According to PBEsol ΔSCF on r2SCAN+rVV10 geometries, a surface In atom (bonded to 4 O, and to F of the adsorbate; 0.8 Å below the adsorbate-free surface's top heavy atom; one of 2 alike) beside reacted NF3 (split into NO (with O from the slab, on O) and 3 × F (on In)) on bixbyite In2O3 exposing an adsorbate-free (111) plane (at a coverage of 0.56/nm²) (remark: its lab check passed, but had no case like this; its calibration, in a metal, may not carry over; other products may be lower) has an EB(In 3d5/2) (adsorbate-free surface E_vac = 0, calibrated to one experimental line) of 449.66 eV. At the HSE06 ΔSCF on r2SCAN+rVV10 geometries level, a surface In atom (bonded to 3 P, and to S of the adsorbate; 0.2 Å below the adsorbate-free surface's top heavy atom) beside the adsorbed product of the step H2S → SH* + H* (H2S dissociates at a bond to H) on clean (110) surface of InP (at a coverage of 0.68/nm²) (remark: its lab check passed, but had no case like this; its calibration, in a metal, may not carry over; the product may have lower forms) shows an EB(In 3d5/2) (adsorbate-free surface E_vac = 0, calibrated to one experimental line) of 449.04 eV.